DFT results

With r2SCAN+rVV10, we obtain for the reaction HF(g) → HF(surface, split or whole) on H-passivated Si(111) slab, one H per top Si atom, with 2.6 HF per square nanometre adsorbed on it (1.15 nm² surface cell) (remark: this method missed its lab check on metals; a rebuilt layer, which a real surface needn't reach) a mean reaction energy (from zero up to this coverage) of -1.14 eV and a mean reaction energy (from 1.7 per nm² up to this coverage) of -1.60 eV.
With r2SCAN+rVV10, we obtain for the reaction HF(g) → HF(surface, split or whole) on AlN(10-10), with one NH2 on each top Al and one H on each top N, after adsorbing 4.3 HF per nm² (0.93 nm² surface cell) (remark: not checked against measurements) a mean reaction energy (from zero up to this coverage) of -1.76 eV and a mean reaction energy (from 2.2 per nm² up to this coverage) of -1.66 eV.
Calculations on the reaction Cl(g) → Cl(surface) on initially bare Pt(110), after adsorbing 6.9 Cl per nm² (0.87 nm² cell) with rev-vdW-DF2//r2SCAN+rVV10 (remark: r2SCAN+rVV10 missed its lab check; its electronic state is in doubt; r2SCAN+rVV10's magnetism here may be an artefact) yield a mean reaction energy (from zero up to this coverage) of -3.16 eV.
Calculations on the reaction 1/2 N2(g) → N(surface) on initially clean Al(110) after adsorption of 2.2 N atoms per nm² (0.90 nm² surface cell) with RPBE//r2SCAN+rVV10 (remark: r2SCAN+rVV10 missed its lab check; a rebuilt layer, which a real surface needn't reach) yield a mean reaction energy (from zero up to this coverage) of -0.83 eV and a mean reaction energy (from 1.1 per nm² up to this coverage) of -0.96 eV.
Calculations on the reaction HCl(g) → HCl(surface, split or whole) on HCl-adsorbed β-Si3N4(10-10) (1.5 molecules/nm², initially bare) (1.32 nm² surface cell) with r2SCAN+rVV10 (remark: not checked against measurements; a rebuilt layer, which a real surface needn't reach) yield a mean reaction energy (from zero up to this coverage) of -4.37 eV and a mean reaction energy (from 0.8 per nm² up to this coverage) of -4.49 eV.
Calculations on the reaction O(surface) + F2(g) → 2 F(surface) + 1/2 O2(g) on initially bare wurtzite ZnO(10-10) after substituting 2 F for each of 8.9 O per nm² (1.34 nm² surface cell) with HSE06//r2SCAN+rVV10 (remark: not checked against measurements) yield a mean reaction energy (from zero up to this coverage) of -4.58 eV.
Calculations on the reaction HCl(g) → HCl(surface, split or whole) on initially clean Ge(100)-p(2×2) with buckled dimers after adsorption of 3.1 HCl molecules per nm² (1.28 nm² surface cell) with HSE06//r2SCAN+rVV10 (remark: r2SCAN+rVV10 missed its lab check on metals) yield a mean reaction energy (from zero up to this coverage) of -1.79 eV and a mean reaction energy (from 1.6 per nm² up to this coverage) of -1.82 eV.
Calculations on the reaction O(surface) + 2 HBr(g) → 2 Br(surface) + H2O(g) on rearranged bare monoclinic HfO2(001) after replacement of 2.8 O/nm² with 2 Br each (1.05 nm² surface cell) with r2SCAN+rVV10 (remark: not checked against measurements; a rebuilt layer, which a real surface needn't reach) yield a mean reaction energy (from zero up to this coverage) of -1.96 eV and a mean reaction energy (from 0.9 per nm² up to this coverage) of -1.39 eV.
With r2SCAN+rVV10, we obtain for the reaction O(g) → O(surface) on Si0.5Ge0.5(100)-(2×1), with one Cl on each dimer atom, after adsorbing 3.3 O per nm² (1.23 nm² cell) (remark: this method missed its lab check on metals; a rebuilt layer, which a real surface needn't reach; one random arrangement of the alloy) a mean reaction energy (from zero up to this coverage) of -6.68 eV.
With r2SCAN+rVV10, we obtain for the reaction 1/2 Br2(g) → Br(surface) on initially clean Ru(0001) after adsorption of 5.3 Br atoms per nm² (0.76 nm² surface cell) (remark: this method missed its lab check) a mean reaction energy (from zero up to this coverage) of -2.80 eV and a mean reaction energy (from 4.0 per nm² up to this coverage) of -2.90 eV.
Calculations on the reaction 1/2 F2(g) → F(surface) on initially bare Ir(111), after adsorbing 3.9 F per nm² (0.76 nm² cell) with rev-vdW-DF2//r2SCAN+rVV10 (remark: r2SCAN+rVV10 missed its lab check) yield a mean reaction energy (from zero up to this coverage) of -2.44 eV and a mean reaction energy (from 1.3 per nm² up to this coverage) of -2.43 eV.
Calculations on the reaction OH(surface) + 1/2 F2(g) → F(surface) + 1/2 O2(g) + 1/2 H2(g) on OH-terminated a-SiO2 (rearranged) after substitution of F for 4.1 OH per nm² (1.45 nm² surface cell) with r2SCAN+rVV10 (remark: not checked against measurements; a rebuilt layer, which a real surface needn't reach; one patch of a glass that a learned potential made) yield a mean reaction energy (from zero up to this coverage) of -0.67 eV.
With rev-vdW-DF2//r2SCAN+rVV10, we obtain for the reaction HBr(g) → HBr(surface, split or whole) on initially bare anatase TiO2(101), after adsorbing 3.4 HBr per nm² (1.16 nm² cell) (remark: not checked against measurements) a mean reaction energy (from zero up to this coverage) of -1.08 eV and a mean reaction energy (from 2.6 per nm² up to this coverage) of -1.13 eV.
With r2SCAN+rVV10, we obtain for the reaction HF(g) → F(surface) + 1/2 H2(g) on TiN(111), with a full layer of O in the places of the next N, after adsorbing 19.4 F per nm² (0.93 nm² surface cell) (remark: not checked against measurements; a rebuilt layer, which a real surface needn't reach) a mean reaction energy (from zero up to this coverage) of -0.79 eV.
Calculations on the reaction 1/2 S2(g) → S(surface) on initially unpassivated RuAl(110) with sulfur adsorbed to an areal density of 4.0 atoms/nm² (1.00 nm² surface cell) with RPBE//r2SCAN+rVV10 (remark: r2SCAN+rVV10 missed its lab check; r2SCAN+rVV10's magnetism here may be an artefact) yield a mean reaction energy (from zero up to this coverage) of -2.50 eV and a mean reaction energy (from 1.0 per nm² up to this coverage) of -2.54 eV.
Calculations on the reaction OH(surface) + 1/2 F2(g) → F(surface) + 1/2 O2(g) + 1/2 H2(g) on hydroxylated α-Al2O3(0001), with 15.3 bridging OH per nm², after replacing 0.7 OH per nm² by F (1.37 nm² cell) with r2SCAN+rVV10 (remark: not checked against measurements) yield a mean reaction energy (from zero up to this coverage) of -1.06 eV.
Calculations on the reaction HCl(g) → Cl(surface) + 1/2 H2(g) on initially clean Mo(110) after adsorption of 1.2 Cl atoms per nm² (0.84 nm² surface cell) with RPBE//r2SCAN+rVV10 (remark: r2SCAN+rVV10 missed its lab check) yield a mean reaction energy (from zero up to this coverage) of -1.64 eV.
Calculations on the reaction HBr(g) → Br(surface) + 1/2 H2(g) on initially clean Cu(110) after adsorption of 16.7 Br atoms per nm² (0.72 nm² surface cell) with RPBE//r2SCAN+rVV10 (remark: r2SCAN+rVV10 missed its lab check; a rebuilt layer, which a real surface needn't reach) yield a mean reaction energy (from zero up to this coverage) of -0.39 eV.
With rev-vdW-DF2//r2SCAN+rVV10, we obtain for the reaction O(surface) + H2S(g) → S(surface) + H2O(g) on rearranged form of bare β-Ga2O3(010), after replacing 0.7 O per nm² by S (1.37 nm² surface cell) (remark: not checked against measurements) a mean reaction energy (from zero up to this coverage) of -1.28 eV.
With r2SCAN+rVV10, we obtain for the reaction HCl(g) → HCl(surface, split or whole) on initially bare bixbyite In2O3(111), after adsorbing 0.6 HCl per nm² (1.78 nm² cell) (remark: not checked against measurements) a mean reaction energy (from zero up to this coverage) of -2.81 eV.
Calculations on the reaction 1/2 H2(g) → H(surface) on initially clean Ni(100) after adsorption of 16.7 H atoms per nm² (0.96 nm² surface cell) with RPBE//r2SCAN+rVV10 (remark: r2SCAN+rVV10 missed its lab check; its electronic state is in doubt) yield a mean reaction energy (from zero up to this coverage) of -0.37 eV and a mean reaction energy (from 12.5 per nm² up to this coverage) of -0.38 eV.
With rev-vdW-DF2//r2SCAN+rVV10, we obtain for the reaction O(surface) + Cl2(g) → 2 Cl(surface) + 1/2 O2(g) on initially bare bixbyite Y2O3(111), after replacing 0.5 O per nm² by 2 Cl each (1.94 nm² cell) (remark: not checked against measurements) a mean reaction energy (from zero up to this coverage) of -2.85 eV.
Calculations on the reaction HBr(g) → HBr(surface, split or whole) on initially bare MgO(100), after adsorbing 5.7 HBr per nm² (1.41 nm² cell) with r2SCAN+rVV10 (remark: not checked against measurements; a rebuilt layer, which a real surface needn't reach) yield a mean reaction energy (from zero up to this coverage) of -1.38 eV and a mean reaction energy (from 2.8 per nm² up to this coverage) of -1.30 eV.
With r2SCAN+rVV10, we obtain for the reaction O(surface) + 2 HF(g) → 2 F(surface) + H2O(g) on fluorinated ZrO2(-111) (monoclinic, rearranged, with F) following O → 2 F substitution at 2.3 sites/nm² (1.33 nm² surface cell) (remark: not checked against measurements; a rebuilt layer, which a real surface needn't reach) a mean reaction energy (from zero up to this coverage) of -1.45 eV and a mean reaction energy (from 1.5 per nm² up to this coverage) of -1.76 eV.